Compound, Space group, Functional, Remark, Bandgap calculated with spin–orbit coupling (SOC) [eV]
B₂DyIr₂, "Fddd, No. 70", r²SCAN, 4f levels left out, 0.00
HfPo₂, "P3̄m1, No. 164", HSE06, -, 0.00
SrTaRh2, P4/mmm, r²SCAN, -, 0.00
BiCoLa₄, "C2/c, No. 15", r²SCAN, -, 0.00
IrPZr, "Pnma, No. 62", HSE06, -, 0.00
DyIr2Si2, I4/mmm, r²SCAN, 4f levels left out, 0.00
IrPSr₂, "P2₁/m, No. 11", r2SCAN+rVV10, -, 0.00
Ga₂Hg₂I₇, "P1, No. 1", r2SCAN+rVV10, -, 0.00